Calculated properties

Q: What does r2SCAN meta-GGA give for FePt₄Cu₃ in No. 123?
A: The Pt-site Vzz is 8.34 ×10²¹ V/m² and the EFG asymmetry parameter η at the Pt site is 0.35.

Task: estimate the r2SCAN meta-GGA result for Rh₂Pt₆Zn in No. 12.
Answer: Rh-site Vzz -0.17 ×10²¹ V/m² and EFG asymmetry parameter η at the Rh site 0.33

Task: estimate the r2SCAN meta-GGA result for CaIrBO₅ in No. 2.
Answer: B-site Vzz -0.45 ×10²¹ V/m²

Q: What does r2SCAN meta-GGA give for TlAu(IO₃)₄ in No. 5?
A: The Au-site Vzz is 13.8 ×10²¹ V/m², the EFG asymmetry parameter η at the Au site is 0.20, the modulus of the gold nuclear quadrupole coupling e²Qq/h is 183 MHz and the highest nuclear quadrupole resonance frequency of gold is 92.0 MHz.

Task: estimate the r2SCAN meta-GGA result for ZrRh₂Pt in No. 123.
Answer: Pt-site Vzz -8.46 ×10²¹ V/m² and EFG asymmetry parameter η at the Pt site 0.00

Q: What does r2SCAN meta-GGA give for Sc₂Pt₂Ge₃ in No. 63?
A: The Pt-site Vzz is -8.54 ×10²¹ V/m² and the EFG asymmetry parameter η at the Pt site is 0.36.

Q: What does r2SCAN+rVV10 give for KAuHfTe3 in P21/m?
A: The Au-site Vzz is 4.88 ×10²¹ V/m² and the EFG asymmetry parameter η at the Au site is 0.65.

Task: estimate the r2SCAN meta-GGA result for Sr₈Sn₂Ge in No. 12.
Answer: Sn-site Vzz 8.45 ×10²¹ V/m², EFG asymmetry parameter η at the Sn site 0.59, Ge-site Vzz -3.62 ×10²¹ V/m², EFG asymmetry parameter η at the Ge site 0.51, modulus of the germanium nuclear quadrupole coupling e²Qq/h 17.1 MHz and highest nuclear quadrupole resonance frequency of germanium 2.80 MHz